With harmonic transition-state theory on r2SCAN+rVV10//rev-vdW-DF2, we obtain for the reaction WO2Cl* → WO2* + Cl* on Si-terminated tetragonal WSi2(112) (remark: the same calculation in rev-vdW-DF2 missed its lab check on barriers; the saddle has no imaginary mode on a rigid slab; the surface itself rearranges) a log10 of the forward rate coefficient in s⁻¹ at 200 °C of 7.8, a log10 of the forward rate coefficient in s⁻¹ at 300 °C of 8.6 and a log10 of the forward rate coefficient in s⁻¹ at 400 °C of 9.1. With harmonic transition-state theory on r2SCAN+rVV10//rev-vdW-DF2, we obtain for dissociation of adsorbed cyclo[C(CH2CH3)CH2CH2CH2CH2] into cyclo[C(CH2CH3)CH2CH2CH2CH]* and H* on Al/Ir-terminated IrAl(110) (remark: the same calculation in rev-vdW-DF2 missed its lab check on barriers) a log10 of the forward rate coefficient in s⁻¹ at 200 °C of 9.0, a log10 of the forward rate coefficient in s⁻¹ at 300 °C of 9.7, a log10 of the forward rate coefficient in s⁻¹ at 400 °C of 10.2 and a common logarithm of the rate constant of the back reaction in s⁻¹ per site, at 300 °C and unit coverages of 0.0. Calculations on CH3N_ad → CH2N_ad + H_ad on Al-terminated γ-TiAl (110) with harmonic transition-state theory on optB88-vdW//rev-vdW-DF2 (remark: the same calculation in rev-vdW-DF2 missed its lab check on barriers) yield a log10 of the forward rate coefficient in s⁻¹ at 200 °C of 2.7, a log10 of the forward rate coefficient in s⁻¹ at 300 °C of 4.3, a log10 of the forward rate coefficient in s⁻¹ at 400 °C of 5.5 and a common logarithm of the rate constant of the back reaction in s⁻¹ per site, at 300 °C and unit coverages of 2.6. With harmonic transition-state theory on optB88-vdW//rev-vdW-DF2, we obtain for decomposition of adsorbed Al(CH3)2 to adsorbed Al(CH3) and adsorbed CH3 on the Rh(111) surface (remark: the same calculation in rev-vdW-DF2 missed its lab check on barriers; no saddle was found on the path) a log10 of the forward rate coefficient in s⁻¹ at 200 °C of 12.9, a log10 of the forward rate coefficient in s⁻¹ at 300 °C of 13.0, a log10 of the forward rate coefficient in s⁻¹ at 400 °C of 13.0 and a common logarithm of the rate constant of the back reaction in s⁻¹ per site, at 300 °C and unit coverages of 11.7. With harmonic transition-state theory on rev-vdW-DF2, we obtain for the reaction HiPr-amd* → iPr-amd* + H* on Si-terminated NiSi2(111) (HiPr-amd: N,N'-diisopropylacetamidine, iPr-amd: N,N'-diisopropylacetamidinate) (remark: this method missed its lab check on barriers) a log10 of the forward rate coefficient in s⁻¹ at 200 °C of 6.6, a log10 of the forward rate coefficient in s⁻¹ at 300 °C of 7.7, a log10 of the forward rate coefficient in s⁻¹ at 400 °C of 8.5, a common logarithm of the rate constant of the back reaction in s⁻¹ per site, at 300 °C and unit coverages of 5.6 and a log10 of the reaction probability per incident gas molecule at 300 °C of -0.2. With harmonic transition-state theory on RPBE//rev-vdW-DF2, we obtain for the surface reaction CH3CHCH2_ads → CH2CHCH2_ads + H_ads on RhAl(110), Al/Rh termination a log10 of the forward rate coefficient in s⁻¹ at 200 °C of 5.2, a log10 of the forward rate coefficient in s⁻¹ at 300 °C of 6.5, a log10 of the forward rate coefficient in s⁻¹ at 400 °C of 7.4, a common logarithm of the rate constant of the back reaction in s⁻¹ per site, at 300 °C and unit coverages of 6.3 and a log10 of the reaction probability per incident gas molecule at 300 °C of -9.4. Calculations on CH3(ads) → CH2(ads) + H(ads) on Si-terminated RhSi(011) (MnP type, axes b < a < c) with harmonic transition-state theory on optB88-vdW//rev-vdW-DF2 (remark: the same calculation in rev-vdW-DF2 missed its lab check on barriers) yield a log10 of the forward rate coefficient in s⁻¹ at 200 °C of -0.9, a log10 of the forward rate coefficient in s⁻¹ at 300 °C of 1.3, a log10 of the forward rate coefficient in s⁻¹ at 400 °C of 2.9 and a common logarithm of the rate constant of the back reaction in s⁻¹ per site, at 300 °C and unit coverages of 8.7. With harmonic transition-state theory on r2SCAN+rVV10//rev-vdW-DF2, we obtain for the reaction Al(CH3)2* + MoOCl3* → Al(CH3)2Cl* + MoOCl2* on Mo(110) (remark: the same calculation in rev-vdW-DF2 missed its lab check on barriers; further bonds break past the saddle) a 200 °C forward rate constant per site at unit coverages, log10(k/s⁻¹) of 10.2, a 300 °C forward rate constant per site at unit coverages, log10(k/s⁻¹) of 10.6, a 400 °C forward rate constant per site at unit coverages, log10(k/s⁻¹) of 10.8 and a common logarithm of the rate constant of the back reaction in s⁻¹ per site, at 300 °C and unit coverages of 12.2. Calculations on the reaction SiCl* → Cl* + Si* on Ni-terminated δ-Ni2Si(100) (axes b < a < c) with harmonic transition-state theory on r2SCAN+rVV10//rev-vdW-DF2 (remark: the same calculation in rev-vdW-DF2 missed its lab check on barriers; the saddle is mainly another motion than the bond's breaking) yield a log10 of the forward rate coefficient in s⁻¹ at 200 °C of 9.0, a log10 of the forward rate coefficient in s⁻¹ at 300 °C of 9.6 and a log10 of the forward rate coefficient in s⁻¹ at 400 °C of 10.0. With harmonic transition-state theory on optB88-vdW//rev-vdW-DF2, we obtain for the fragmentation of surface-bound CH3NCH into CH3N and CH adsorbates on ZrSi2(021) (Si as the terminating layer, unit cell edges c < a < b) (remark: the same calculation in rev-vdW-DF2 missed its lab check on barriers) a log10 of the forward rate coefficient in s⁻¹ at 200 °C of 3.7, a log10 of the forward rate coefficient in s⁻¹ at 300 °C of 5.2, a log10 of the forward rate coefficient in s⁻¹ at 400 °C of 6.4 and a common logarithm of the rate constant of the back reaction in s⁻¹ per site, at 300 °C and unit coverages of -4.2. With harmonic transition-state theory on r2SCAN+rVV10//rev-vdW-DF2, we obtain for Ta(NH)Br3_ads → Ta(HBr)NBr2_ads on TaN(10-11) (ε phase, N surface termination) (remark: the same calculation in rev-vdW-DF2 missed its lab check on barriers; only an estimate, as no saddle converged) a log10 of the forward rate coefficient in s⁻¹ at 200 °C of -9.6, a log10 of the forward rate coefficient in s⁻¹ at 300 °C of -5.6, a log10 of the forward rate coefficient in s⁻¹ at 400 °C of -2.8 and a lg(k_rev/s⁻¹) at 300 °C of 8.0. Calculations on the reaction H2* → 2 H* on Al-terminated θ-CuAl2(001) with harmonic transition-state theory on rev-vdW-DF2 (remark: this method missed its lab check on barriers) yield a log10 of the forward rate coefficient in s⁻¹ at 200 °C of 3.9, a log10 of the forward rate coefficient in s⁻¹ at 300 °C of 4.9, a log10 of the forward rate coefficient in s⁻¹ at 400 °C of 5.5, a common logarithm of the rate constant of the back reaction in s⁻¹ per site, at 300 °C and unit coverages of 6.6 and a log10 of the reaction probability per incident gas molecule at 300 °C of -6.4. With harmonic transition-state theory on optB88-vdW//rev-vdW-DF2, we obtain for AlH(CH3)2* + TaF5* → AlH(CH3)2F* + TaF4* on Al3Ta(110) (Al termination) (remark: the same calculation in rev-vdW-DF2 missed its lab check on barriers) a 200 °C forward rate constant per site at unit coverages, log10(k/s⁻¹) of 7.8, a 300 °C forward rate constant per site at unit coverages, log10(k/s⁻¹) of 8.8, a 400 °C forward rate constant per site at unit coverages, log10(k/s⁻¹) of 9.6 and a common logarithm of the rate constant of the back reaction in s⁻¹ per site, at 300 °C and unit coverages of 2.7. Calculations on the reaction of adsorbed NbCl5 with adsorbed H to form adsorbed NbCl4 and adsorbed HCl on the Si-terminated (10-12) facet of NbSi2 with harmonic transition-state theory on optB88-vdW//rev-vdW-DF2 (remark: the same calculation in rev-vdW-DF2 missed its lab check on barriers; a lower path, on which other bonds change too, may exist) yield a 200 °C forward rate constant per site at unit coverages, log10(k/s⁻¹) of -7.7, a 300 °C forward rate constant per site at unit coverages, log10(k/s⁻¹) of -3.9, a 400 °C forward rate constant per site at unit coverages, log10(k/s⁻¹) of -1.3 and a common logarithm of the rate constant of the back reaction in s⁻¹ per site, at 300 °C and unit coverages of 2.6. Calculations on the reaction Ru(CH2CHCH2)2(cod)* + O* → Ru(CH2CHCH2)(CH2CHCH)(cod)* + OH* on Ru(0001) (cod: 1,5-cyclooctadiene) with harmonic transition-state theory on optB88-vdW//rev-vdW-DF2 (remark: the same calculation in rev-vdW-DF2 missed its lab check on barriers; a lower path, on which other bonds change too, may exist) yield a 200 °C forward rate constant per site at unit coverages, log10(k/s⁻¹) of 0.4, a 300 °C forward rate constant per site at unit coverages, log10(k/s⁻¹) of 2.7, a 400 °C forward rate constant per site at unit coverages, log10(k/s⁻¹) of 4.3 and a common logarithm of the rate constant of the back reaction in s⁻¹ per site, at 300 °C and unit coverages of -12.4. With harmonic transition-state theory on r2SCAN+rVV10//rev-vdW-DF2, we obtain for the elementary step Co(PF3)* → Co* + PF3* on the Si-terminated CoSi2(111) slab (remark: the same calculation in rev-vdW-DF2 missed its lab check on barriers; the barrier may be too low, as DFT didn't follow the whole path) a log10 of the forward rate coefficient in s⁻¹ at 200 °C of -5.9, a log10 of the forward rate coefficient in s⁻¹ at 300 °C of -2.6, a log10 of the forward rate coefficient in s⁻¹ at 400 °C of -0.2 and a common logarithm of the rate constant of the back reaction in s⁻¹ per site, at 300 °C and unit coverages of -0.7. With harmonic transition-state theory on r2SCAN+rVV10//rev-vdW-DF2, we obtain for the CH3CH2CH2* → CH3CHCH2* + H* step on the Si-terminated IrSi(011) slab (axes b < a < c) (remark: the same calculation in rev-vdW-DF2 missed its lab check on barriers) a log10 of the forward rate coefficient in s⁻¹ at 200 °C of 3.1, a log10 of the forward rate coefficient in s⁻¹ at 300 °C of 4.8, a log10 of the forward rate coefficient in s⁻¹ at 400 °C of 6.0 and a common logarithm of the rate constant of the back reaction in s⁻¹ per site, at 300 °C and unit coverages of 6.6. Calculations on the reaction Al(EtCp)(CH3)2* → Al(EtCp)(CH3)* + CH3* on Al/Ni-terminated NiAl(110) with harmonic transition-state theory on RPBE//rev-vdW-DF2 (remark: the reactant is unbound in this method, so this means little) yield a log10 of the forward rate coefficient in s⁻¹ at 200 °C of 13.0, a log10 of the forward rate coefficient in s⁻¹ at 300 °C of 13.1 and a log10 of the forward rate coefficient in s⁻¹ at 400 °C of 13.1. With harmonic transition-state theory on optB88-vdW//rev-vdW-DF2, we obtain for the reaction CHNC(CH3)NC* → CH3CNCH* + CN* on Ir(111) (remark: the same calculation in rev-vdW-DF2 missed its lab check on barriers) a log10 of the forward rate coefficient in s⁻¹ at 200 °C of -3.2, a log10 of the forward rate coefficient in s⁻¹ at 300 °C of -0.3, a log10 of the forward rate coefficient in s⁻¹ at 400 °C of 1.7 and a common logarithm of the rate constant of the back reaction in s⁻¹ per site, at 300 °C and unit coverages of 7.1. With harmonic transition-state theory on RPBE//rev-vdW-DF2, we obtain for the reaction Ni(EtCp)2* → Ni(EtCp)* + (EtCp)* on Ni/Si-terminated NiSi(111) (remark: only an estimate, as no saddle converged) a log10 of the forward rate coefficient in s⁻¹ at 200 °C of -1.0, a log10 of the forward rate coefficient in s⁻¹ at 300 °C of 1.3, a log10 of the forward rate coefficient in s⁻¹ at 400 °C of 2.9, a common logarithm of the rate constant of the back reaction in s⁻¹ per site, at 300 °C and unit coverages of -16.2 and a log10 of the reaction probability per incident gas molecule at 300 °C of -14.5. With harmonic transition-state theory on rev-vdW-DF2, we obtain for the reaction Ni(CH3C(O)CHC(CH2)O)(acac)* → Ni(acac)* + CH3C(O)CHC(CH2)O* on Ni(111) (acac: acetylacetonate) (remark: this method missed its lab check on barriers) a log10 of the forward rate coefficient in s⁻¹ at 200 °C of 3.1, a log10 of the forward rate coefficient in s⁻¹ at 300 °C of 5.0, a log10 of the forward rate coefficient in s⁻¹ at 400 °C of 6.2 and a common logarithm of the rate constant of the back reaction in s⁻¹ per site, at 300 °C and unit coverages of 8.6. With harmonic transition-state theory on optB88-vdW//rev-vdW-DF2, we obtain for the step in which adsorbed WCl5 and adsorbed Al react to give adsorbed WCl4 and adsorbed AlCl on W(110) (remark: the same calculation in rev-vdW-DF2 missed its lab check on barriers; only an estimate, as no saddle converged) a 200 °C forward rate constant per site at unit coverages, log10(k/s⁻¹) of 12.1, a 300 °C forward rate constant per site at unit coverages, log10(k/s⁻¹) of 12.2, a 400 °C forward rate constant per site at unit coverages, log10(k/s⁻¹) of 12.2 and a common logarithm of the rate constant of the back reaction in s⁻¹ per site, at 300 °C and unit coverages of 5.0. Calculations on the reaction Ti(CH3CH(CH3)O)2* + H* → Ti(CH3CH(CH3)O)* + CH3CH(CH3)OH* on Si-terminated C54-TiSi2(111) with harmonic transition-state theory on r2SCAN+rVV10//rev-vdW-DF2 (remark: the same calculation in rev-vdW-DF2 missed its lab check on barriers; the saddle is only one stage's, and another may be higher; DFT didn't follow the whole path) yield a 200 °C forward rate constant per site at unit coverages, log10(k/s⁻¹) of 0.4, a 300 °C forward rate constant per site at unit coverages, log10(k/s⁻¹) of 2.7, a 400 °C forward rate constant per site at unit coverages, log10(k/s⁻¹) of 4.3 and a common logarithm of the rate constant of the back reaction in s⁻¹ per site, at 300 °C and unit coverages of 11.3. With harmonic transition-state theory on optB88-vdW//rev-vdW-DF2, we obtain for the elementary step CH3C(C)OH* + * → CH2C(C)OH* + H* on Cu(111) (remark: the same calculation in rev-vdW-DF2 missed its lab check on barriers) a log10 of the forward rate coefficient in s⁻¹ at 200 °C of -4.4, a log10 of the forward rate coefficient in s⁻¹ at 300 °C of -1.4, a log10 of the forward rate coefficient in s⁻¹ at 400 °C of 0.7 and a common logarithm of the rate constant of the back reaction in s⁻¹ per site, at 300 °C and unit coverages of 7.1. Calculations on the elementary step SiHCl3* + * → SiHCl2* + Cl* on Co(0001) with harmonic transition-state theory on r2SCAN+rVV10//rev-vdW-DF2 (remark: the same calculation in rev-vdW-DF2 missed its lab check on barriers; it probably has a faster way to split; the saddle is mainly another motion than the bond's breaking; a reactant or product has no intact minimum; further bonds break past the saddle) yield a log10 of the forward rate coefficient in s⁻¹ at 200 °C of 9.0, a log10 of the forward rate coefficient in s⁻¹ at 300 °C of 9.6, a log10 of the forward rate coefficient in s⁻¹ at 400 °C of 10.0 and a log10 of the reaction probability per incident gas molecule at 300 °C of -2.1. With harmonic transition-state theory on RPBE//rev-vdW-DF2, we obtain for SiH3CH3* → SiH2CH3* + H* on F-precovered, Si-terminated tetragonal MoSi2(112) (14.5 F/nm²) (surface cell area 1.24 nm²) (remark: the surface itself rearranges; the layer has a lower arrangement that the search missed; the layer rearranges into a higher form than its reference, and a lower one may exist; may include a further rebuilding of the surface; the reactant is unbound in this method, so this means little) a log10 of the forward rate coefficient in s⁻¹ at 200 °C of -3.9, a log10 of the forward rate coefficient in s⁻¹ at 300 °C of -1.3 and a log10 of the forward rate coefficient in s⁻¹ at 400 °C of 0.5. Calculations on the surface reaction CH3NH2_ads → CH3NH_ads + H_ads on TiN(100), N/Ti termination with harmonic transition-state theory on r2SCAN+rVV10//rev-vdW-DF2 (remark: the same calculation in rev-vdW-DF2 missed its lab check on barriers) yield a log10 of the forward rate coefficient in s⁻¹ at 200 °C of 3.1, a log10 of the forward rate coefficient in s⁻¹ at 300 °C of 4.8, a log10 of the forward rate coefficient in s⁻¹ at 400 °C of 6.0, a common logarithm of the rate constant of the back reaction in s⁻¹ per site, at 300 °C and unit coverages of 7.2 and a log10 of the reaction probability per incident gas molecule at 300 °C of -2.7. With harmonic transition-state theory on RPBE//rev-vdW-DF2, we obtain for Al(CH3CH(CH2)CH3)(acac)* → Al(acac)* + CH3CH(CH2)CH3* on the Al/Sc-terminated Al3Sc(111) surface (acac: acetylacetonate) a log10 of the forward rate coefficient in s⁻¹ at 200 °C of 6.8, a log10 of the forward rate coefficient in s⁻¹ at 300 °C of 8.0, a log10 of the forward rate coefficient in s⁻¹ at 400 °C of 8.8 and a common logarithm of the rate constant of the back reaction in s⁻¹ per site, at 300 °C and unit coverages of 5.9. Calculations on the surface reaction CH2CHC(ads) → CHCHC(ads) + H(ads) on the Mo/N-terminated (001) plane of β-Mo2N with harmonic transition-state theory on r2SCAN+rVV10//rev-vdW-DF2 (remark: the same calculation in rev-vdW-DF2 missed its lab check on barriers; the program warned about an electronic state) yield a log10 of the forward rate coefficient in s⁻¹ at 200 °C of -3.1, a log10 of the forward rate coefficient in s⁻¹ at 300 °C of -0.2 and a log10 of the forward rate coefficient in s⁻¹ at 400 °C of 1.8. Calculations on the reaction NH2* → NH* + H* on Si-terminated TiSi(210) (axes b < c < a) with harmonic transition-state theory on rev-vdW-DF2 (remark: this method missed its lab check on barriers) yield a log10 of the forward rate coefficient in s⁻¹ at 200 °C of 5.6, a log10 of the forward rate coefficient in s⁻¹ at 300 °C of 6.9, a log10 of the forward rate coefficient in s⁻¹ at 400 °C of 7.8 and a common logarithm of the rate constant of the back reaction in s⁻¹ per site, at 300 °C and unit coverages of 1.7. With harmonic transition-state theory on optB88-vdW//rev-vdW-DF2, we obtain for the reaction between the adsorbates Ti(N(CH3)2)2Cl2 and AlI3 that leaves Ti(N(CH3)2)2Cl and AlClI3 bound to the aluminum-terminated (110) face of Al3Ti (remark: the same calculation in rev-vdW-DF2 missed its lab check on barriers; the program warned about an electronic state; only an estimate, as no saddle converged; further bonds break past the saddle) a 200 °C forward rate constant per site at unit coverages, log10(k/s⁻¹) of -0.3, a 300 °C forward rate constant per site at unit coverages, log10(k/s⁻¹) of 2.2 and a 400 °C forward rate constant per site at unit coverages, log10(k/s⁻¹) of 3.9. Calculations on the reaction Pt(acac)* → Pt* + acac* on Si-terminated PtSi(011) (axes b < a < c) (acac: acetylacetonate) with harmonic transition-state theory on RPBE//rev-vdW-DF2 yield a log10 of the forward rate coefficient in s⁻¹ at 200 °C of 7.6, a log10 of the forward rate coefficient in s⁻¹ at 300 °C of 8.6, a log10 of the forward rate coefficient in s⁻¹ at 400 °C of 9.3 and a common logarithm of the rate constant of the back reaction in s⁻¹ per site, at 300 °C and unit coverages of 9.3.